## formation of neutral [Zn(C6H4O2)(H2O)4] and H⁺ from the [Zn(C6H5O2)(H2O)4]⁺ cation in water, ligand, in any protonation state: catecholate
PBE0-D3(BJ)/SMD//B3LYP-D4 with 12 explicit outer waters results
remark: the same calculation in ωB97M-V/SMD missed its lab check; the method's mean absolute error on like measurements is 2.2 log units
pKa at 25 °C: 7.4

## aqueous deprotonation step [VO2(OH)2]⁻ → [VO3(OH)]²⁻ + H⁺
ωB97M-V/SMD//B3LYP-D4 with no outer waters and a literature proton hydration energy results
remark: this method missed its lab check; the method's mean absolute error on like measurements is 4.1 log units
pKa at 25 °C: 14.3
standard Gibbs energy of reaction at 25 °C: 81.4 kJ/mol

## C2H5NO2(aq) ⇌ H⁺(aq) + C2H4NO2⁻(aq), ligand, in any protonation state: acetohydroxamate
PBE0-D3(BJ)/SMD//B3LYP-D4 with 12 explicit outer waters results
remark: the method's mean absolute error on like measurements is 1.6 log units
pKa at 25 °C: 6.0

## aqueous-phase conversion of [Ni(C2HO4)(H2O)5]⁺ to [Ni(C2O4)(H2O)4] with release of H2O and H⁺, ligand, in any protonation state: oxalate
PBE0-D3(BJ)/SMD//B3LYP-D4 with 12 explicit outer waters results
remark: the same calculation in ωB97M-V/SMD missed its lab check; the method's mean absolute error on like measurements is 2.2 log units
pKa at 25 °C: -3.1

## the aqueous equilibrium HS2O3⁻ ⇌ S2O3²⁻ + H⁺, ligand, in any protonation state: thiosulfate
PBE0-D3(BJ)/SMD//B3LYP-D4 with 12 explicit outer waters results
remark: the method's mean absolute error on like measurements is 1.6 log units; a structure keeps a stray imaginary mode
pKa at 25 °C: 1.4

## acid dissociation [Fe(C2H6O7P2)(OH)(H2O)3] ⇌ [Fe(C2H5O7P2)(OH)(H2O)3]⁻ + H⁺ in water, ligand, in any protonation state: 1-hydroxyethane-1,1-diphosphonate
ωB97M-V/SMD//B3LYP-D4 with 12 explicit outer waters results
remark: this method missed its lab check; the method's mean absolute error on like measurements is 1.6 log units
pKa at 25 °C: 2.3
standard Gibbs energy of reaction at 25 °C: 13.1 kJ/mol

## [ReO3(OH)(H2O)] = [ReO4]⁻ + H2O + H⁺ in water
PBE0-D3(BJ)/SMD//B3LYP-D4 with no outer waters and a literature proton hydration energy results
remark: the same calculation in ωB97M-V/SMD missed its lab check; the method's mean absolute error on like measurements is 4.1 log units
pKa at 25 °C: -9.7

## the aqueous equilibrium [Cu(C2H3N3)(H2O)5]²⁺ ⇌ [Cu(C2H2N3)(H2O)5]⁺ + H⁺, ligand, in any protonation state: 1,2,4-triazole
ωB97M-V/SMD//B3LYP-D4 with 12 explicit outer waters results
remark: this method missed its lab check; the method's mean absolute error on like measurements is 1.6 log units
pKa at 25 °C: 4.8
standard Gibbs energy of reaction at 25 °C: 27.2 kJ/mol

## formation of neutral [VO2(H2PO4)(H2O)3] and H⁺ from the [VO2(H3PO4)(H2O)3]⁺ cation in water, ligand, in any protonation state: phosphate
DLPNO-CCSD(T)/CBS//B3LYP-D4 plus ωB97M-V/SMD solvation with no outer waters and a literature proton hydration energy results
remark: the same calculation in ωB97M-V/SMD missed its lab check; the method's mean absolute error on like measurements is 4.4 log units
pKa at 25 °C: -4.6

## C4H6O4(aq) ⇌ H⁺(aq) + C4H5O4⁻(aq), ligand, in any protonation state: succinate
LC-ωPBE-D3(BJ)/SMD//B3LYP-D4 with no outer waters and a literature proton hydration energy results
remark: the same calculation in ωB97M-V/SMD missed its lab check; the method's mean absolute error on like measurements is 3.8 log units
pKa at 25 °C: 8.4

## aqueous equilibrium HF ⇌ F⁻ + H⁺
ωB97M-V/SMD//B3LYP-D4 with 12 explicit outer waters results
remark: the method's mean absolute error on like measurements is 1.1 log units
pKa at 25 °C: 1.9
standard Gibbs energy of reaction at 25 °C: 11.0 kJ/mol

## aqueous equilibrium [Hf(H2O)8]⁴⁺ ⇌ [Hf(OH)(H2O)7]³⁺ + H⁺
r2SCAN-D4/SMD//B3LYP-D4 with no outer waters and a literature proton hydration energy results
remark: the same calculation in ωB97M-V/SMD missed its lab check; the method's mean absolute error on like measurements is 4.0 log units
pKa at 25 °C: -7.8

## proton dissociation step [Mg(NH3)(H2O)5]^2+ <=> [Mg(NH3)(OH)(H2O)4]^+ + H^+ in water
LC-ωPBE-D3(BJ)/SMD//B3LYP-D4 with no outer waters and a literature proton hydration energy results
remark: the same calculation in ωB97M-V/SMD missed its lab check; the method's mean absolute error on like measurements is 4.1 log units
pKa at 25 °C: 13.4

## the aqueous equilibrium [Al(NH2OH)(H2O)5]³⁺ ⇌ [Al(NH2OH)(OH)(H2O)4]²⁺ + H⁺, ligand, in any protonation state: hydroxylamine
ωB97M-V/C-PCM//B3LYP-D4 with no outer waters and a literature proton hydration energy results
remark: the same calculation in ωB97M-V/SMD missed its lab check
pKa at 25 °C: -9.8

## deprotonation of aqueous [Cu(NO3)(H2O)3] to give [Cu(NO3)(OH)]⁻, 2 H2O and H⁺, ligand, in any protonation state: nitrate
ωB97M-V/SMD//B3LYP-D4 with no outer waters and a literature proton hydration energy results
remark: this method missed its lab check; the method's mean absolute error on like measurements is 4.1 log units
pKa at 25 °C: 5.4
standard Gibbs energy of reaction at 25 °C: 31.0 kJ/mol

## formation of neutral [As(OH)3] and H⁺ from the [As(OH)2(H2O)]⁺ cation in water
LC-ωPBE-D3(BJ)/SMD//B3LYP-D4 with no outer waters and a literature proton hydration energy results
remark: the same calculation in ωB97M-V/SMD missed its lab check; the method's mean absolute error on like measurements is 4.1 log units
pKa at 25 °C: -8.5